{"formula": "Co2MoB4", "case": "(001) surface slab, about 12 Å thick, with Ni for the outermost Co", "xc": "DFT (LDA)", "density of states within about 0.2 eV of the Fermi level [states/eV per atom]": 0.265}
{"formula": "Mo3Ti3C4Si2", "sg": "P3m1", "xc": "PET-OMAD-S (machine-learned potential)", "shear modulus (Hill average) [GPa]": 114.2, "Young's modulus (Hill average) [GPa]": 290.0, "elastic constant C11 [GPa]": 323.5, "elastic constant C12 [GPa]": 124.0, "elastic constant C13 [GPa]": 166.8, "elastic constant C33 [GPa]": 329.7}